Simulation summary

compound & symmetry & system & theory & remark & result \\
\hline
wurtzite Al$_{0.75}$Y$_{0.25}$N(0001) sandwiched between short-circuited Co(0001) electrodes & - & 8 cation planes thick, ordered alloy with zigzag chains of the rarer cation, hcp Co strained to fit the film, abrupt single-domain model, planes counted from the interface that the polarization points away from & r²SCAN+rVV10 & not checked against measurements & out-of-plane component of the cation–anion relative polar displacement for cation layer 7 0.58 Å; out-of-plane component of the cation–anion relative polar displacement for cation layer 8 0.61 Å \\
ferroelectric orthorhombic HfO$_{2}$ & - & aluminum in an interstitial position (Al$_{i}$) & HSE06 & a lower state may be missing; the host's gap may be too narrow; this method missed its lab check & ε(−3/−1) − E$_{v}$ 5.49 eV; E$_{c}$ − ε(−3/−1) 0.60 eV \\
amorphous In-Ga-Zn oxide (In:Ga:Zn = 1:3:6) & - & O atom (bonded to 2 Ga and 1 Zn; 3.81 Å from the defect) at an O vacancy (charge +2; the missing O was bonded to 4 Zn; nearest metals Zn at 2.4 Å, Zn at 2.8 Å, Zn at 3.0 Å, Zn at 3.1 Å and Ga at 3.6 Å) & r2SCAN & such values missed their lab check; a learned potential made the glass; includes a lasting rearrangement of the glass & ¹⁷O quadrupolar coupling constant C_Q 5.15 MHz; EFG tensor asymmetry 0.23 \\
amorphous In-Ga-Zn oxide (In:Ga:Zn = 5:1:3) & - & O atom (bonded to 4 In; 3.31 Å from the defect) at interstitial H (charge +1; as a hydroxyl; nearest metals In at 2.5 Å, In at 2.6 Å, Zn at 2.6 Å, In at 2.7 Å and Zn at 2.7 Å) & r2SCAN & such values missed their lab check; a learned potential made the glass & ¹⁷O quadrupolar coupling constant C_Q -1.59 MHz; EFG tensor asymmetry 0.47 \\
a-In-Ga-Sn-O (In:Ga:Sn = 4:1:1) containing an H_i defect & - & 155-atom model no. 4 & HSE06 + transition-state theory with r²SCAN prefactors & a learned potential made the glass; the activation energy is too high, to judge by measurements on In-Ga-Zn oxides & activation energy of the defect diffusion coefficient, charge +1, 100–400 °C 1.50 eV; Arrhenius pre-exponential of the diffusivity as log10(D$_{0}$ in cm²/s), q = +1, T = 100–400 °C -0.7 \\
β-Si3N4(0001) with 6.0 NH2 and 6.0 NH per nm² & - & band of the rock of NH2 bonded to Si (the lower in wavenumber of 2 such; one mode per cell) at the reacting site after the step N-H* + HfI4 → N-HfI3* + HI, 1.5 nm² cell & rev-vdW-DF2 & such values missed their lab check in r2SCAN+rVV10; the product may have lower forms & harmonic wavenumber 802 1/cm \\
Si$_{2}$CN$_{4}$ & Aea2 & substitutional gallium on the carbon site (Ga$_{C}$) & DD-RSH-CAM & this method missed its lab check on levels & PL band width W(300 K) for electron capture by the 0 state 0.70 eV \\
a-GaZnO (Ga:Zn = 1:5) & - & Zn atom (bonded to 4 O; 3.64 Å from the defect) at interstitial H (charge -1; as H on metal; nearest metals Zn at 1.6 Å, Zn at 1.6 Å, Zn at 2.8 Å, Zn at 2.9 Å and Zn at 3.2 Å) & r2SCAN & not checked against measurements; a learned potential made the glass; usually not the lowest form at this charge; includes a lasting rearrangement of the glass; without the cell's charged background, about 0.2 eV higher per unit of positive charge; with the core hole its sign may differ & Zn 1s binding energy shift without final-state effects, relative to the Zn average in the defect-free film 0.43 eV; Zn 1s BE shift (initial state only, same atom, defective minus pristine) 0.13 eV \\
w-AlN & - & silicon–vacancy defect pair (Si$_{Al}$–V$_{Al}$), charge 0, spin 1, about C1 symmetry, nucleus: Si with 4 N at 1.69 to 1.80 Å, part of the defect, 5.01 Å from the atom with the most spin & r²SCAN on HSE06 geometries & the isotropic part lacks core polarization & isotropic part of the ²⁹Si hyperfine tensor 0.62 MHz; anisotropic ²⁹Si hyperfine constant b (A∥ = a + 2b) -0.20 MHz \\
Sc & P6$_{3}$/mmc & decohesion between adjacent (0001) planes, interlayer spacing 2.59 Å at the cleavage plane & r2SCAN & a lower, probably false magnetic state was set aside & tensile stress across the cleavage plane when rigidly opened by 0.15 Å 4.58 GPa; tensile stress across the cleavage plane when rigidly opened by 0.3 Å 7.27 GPa; tensile stress across the cleavage plane when rigidly opened by 0.45 Å 8.62 GPa; tensile stress across the cleavage plane when rigidly opened by 0.6 Å 9.97 GPa; tensile stress across the cleavage plane when rigidly opened by 0.8 Å 11.2 GPa; tensile stress across the cleavage plane when rigidly opened by 0.95 Å 11.5 GPa \\
wurtzite InN & P6$_{3}$mc & substitutional tantalum on the indium site (Ta$_{In}$), q = +2, defect density 1×10²⁰ cm⁻³, without phonon-carrier scattering, orientational average & HSE06 (partly with r²SCAN force constants) + T-matrix and Boltzmann transport & the same calculation in r2SCAN missed its lab check on dopants that give free carriers; the defect's scattering is probably a little low; from a small supercell, whose images affect the defect strongly & lattice thermal conductivity suppression (1 − κ$_{L}$/κ$_{L}$,0) at room temperature 42 %; additional thermal resistivity at room temperature 5.6 m K/kW \\
aqueous-phase Ga–O bond scission in the Ga$_{2}$O$_{3}$ cluster model Ga(OH)$_{2}$(H$_{2}$O)-OGa(OH)$_{2}$(H$_{2}$O) by CH3COOH & - & 1 M etchant, 3 more waters treated explicitly, bond from the metal to the incoming group forms first & ωB97M-V/C-PCM//B3LYP-D4 & this method missed its lab check; the metal has fewer neighbors than in many solids, so may react far more easily than its film; the metal may hold too few waters; ωB97M-V's barriers on metals are below measured ones; forms with a further bridge, which can be much lower, were left out & overall free-energy barrier ΔG‡ (25 °C, largest climb from the reactants or any earlier minimum) 58.0 kJ mol⁻¹; log10 of the Eyring rate constant per bond (s⁻¹) at 25 °C and 1 M etchant 2.6 \\
bare (111)-oriented Cu$_{2}$O substrate & - & etch step *Cu + *OH + HCl(g) → *Cu-Cl + H2O(g) (HCl turning OH into H2O; once the site has reacted with 1 HCl), simulation cell of 1.24 nm² & HSE06-D3(BJ)//r²SCAN+rVV10 & other bonds change too; the surface is metastable, as it has a lower form & calculated gap between the highest occupied and lowest unoccupied levels of the thin slab, surface states included, after the step and loss of any gaseous product 1.01 eV; vacuum-referenced energy of the slab's highest occupied state after reaction and desorption of any volatile product -6.01 eV; position of the slab's lowest empty electronic level after the step and loss of any gaseous product (vacuum level set to zero) -5.00 eV \\
Ru & P6$_{3}$/mmc & rhodium diffusing by the vacancy mechanism, replacing ruthenium, with a ruthenium-site vacancy as its partner & optB86b-vdW on r²SCAN geometries & the same calculation in r2SCAN missed its lab check on differences between solutes & activation energy of diffusion with equilibrium vacancies 5.12 eV; Q at fixed vacancy concentration 2.19 eV \\
the second transition state in the aqueous cleavage of the Si-C bond of SiF3-CH2CH2SiH3 (a cluster model of SiC or SiCO) by OH⁻ & - & 3 further explicit waters, etchant at 1 mol/L, associative path; at this point: Si-O forms, Si-C breaks and H transfer & ωB97M-V/SMD//B3LYP-D4 & - & WBI of the Si–C bond to the leaving group 0.34; IAO-derived charge of the silicon center 1.93 e; intrinsic atomic orbital (IAO) charge of the departing carbon -0.70 e; Wiberg bond index (WBI) for the incipient Si–O bond 0.41 \\
amorphous CaMgSi2O6 & - & reaction Si-O + NH3 → Si-NH2 + H-O of one molecule with one Si-O bond, at one 1.65 Å bond picked for a low product, with the attacked Si bonded to 4 O, and the leaving O to 1 Si and 2 Mg at angles of 113° and 125° to the bond, in the product & r²SCAN+rVV10 & a learned potential made the glass; other bonds change too & Si–O distance for the scissile bond (attacked to departing atom) 3.25 Å; interatomic distance from the attacked Si center to the N of the reacting molecule 1.76 Å; separation of the migrating hydrogen from the molecule-derived nitrogen 2.78 Å; internuclear distance r from the migrating H to the leaving-group O 0.97 Å \\
amorphous 1:2:1 indium-gallium-zinc oxide & - & O atom (bonded to 2 Ga and 1 Zn; 3.68 Å from the defect) at an O vacancy (charge +2; the missing O was bonded to 1 In and 2 Ga; nearest metals Ga at 2.1 Å, Ga at 2.3 Å, In at 3.2 Å, In at 3.4 Å and Ga at 3.5 Å) & r2SCAN & such values missed their lab check; a learned potential made the glass; the structure isn't a minimum in HSE06; includes a lasting rearrangement of the glass & ¹⁷O quadrupolar coupling constant C_Q 3.97 MHz; EFG tensor asymmetry 0.07 \\
RuSi & Pm-3m & dissolved Mn, rich limits set by the pure elements or spontaneous vacancies, ignoring other compounds & r2SCAN & not checked against measurements & activation energy for interstitial diffusion at equilibrium under Ru-rich conditions, referenced to the most stable site 7.12 eV; activation energy for interstitial diffusion at equilibrium under Si-rich conditions, referenced to the most stable site 7.37 eV \\
cubic BAs & - & substitutional carbon on the arsenic site (C$_{As}$), charge -1, Td symmetry, local vibrational mode: the highest of 4, 3-fold degenerate & PBEsol at r²SCAN's lattice & may lie within the host's longitudinal optical band & harmonic mode frequency ω (64-site supercell, Brillouin zone sampled at one point) 728 1/cm \\
am-InGaZnO$_{4}$ & - & hydroxyl's O at interstitial H (charge +1) & r²SCAN with half a core hole & such values missed their lab check; a learned potential made the glass; some sites aren't minima in HSE06; some sites include a lasting rearrangement of the glass & ⟨E$_{onset}$⟩ of O K-edge XAS over the 12 sites bound to 1 In and 2 Zn (σ = 0.25 Mb, 1 eV smearing, energy scale set by the measured ZnO peak) 533.74 eV; O K-edge XAS centroid (528–548 eV, 1 eV broadening, calibrated to the measured ZnO peak, averaged over 66 sites) 540.14 eV; lowest O K-edge XAS centroid among 66 sites (528–548 eV window, 1 eV broadening, aligned to the experimental peak of ZnO) 539.52 eV; O K-edge absorption centroid (528–548 eV, 1 eV broadening, calibrated to the measured ZnO peak, maximum over 66 sites) 540.71 eV; 1-sigma spread of the intensity-weighted mean energy of the O K-edge absorption over 66 sites 0.25 eV \\
(0001) face of α-quartz SiO$_{2}$ bearing 9.7 geminal Si–OH per nm², after 2.8 HCl per nm² were added & - & one impact of a neutral 25 eV Ar atom, along the surface normal, aiming point 0.1 Å from the uppermost Si atom, trajectory missing H 1.2 Å above the top by 1.83 Å and H 0.7 Å above the top by 1.46 Å, 0 K slab, at the instant of maximum force on the projectile & r²SCAN molecular dynamics & the total energy wasn't well conserved; one trajectory, not a mean & kinetic energy of the projectile 3.82 eV \\
Nb & Im$\bar{3}$m & self-supporting film (orientation (110), thickness 3.99 nm), 17-atomic-layer film with current flowing along [001] at 300 K & PBEsol on rescaled r²SCAN geometries & not checked against measurements; a lower magnetic state may have been missed & ballistic conductance divided by width (G$_{b}$/W) 89.8 G₀/nm; Sharvin conductance per unit area 1.76 ×10¹⁵ S/m²; conductance per unit cross section relative to bulk in the ballistic limit 0.892; relative conductivity σ/σ$_{bulk}$ (constant-τ approximation, same τ for both) 0.819 \\
vapor-phase ligand metathesis of W(CH$_{3}$)$_{6}$ with BH$_{3}$ giving WH(CH$_{3}$)$_{5}$ and BH$_{2}$CH$_{3}$ & - & - & PBE0-D3(BJ)//ωB97X-D3(BJ) & not checked against measurements & H(products) − H(reactants) at 298 K -67.2 kJ mol⁻¹ \\
Re_i in amorphous TaC & - & geometry-optimized from the largest cavities, site average & RPBE on r²SCAN geometries & not checked against measurements; a learned potential made the glass; the glass settled further at some sites; an estimate, as the glass settled further at some sites & solution energy relative to bulk Re 0.18 eV \\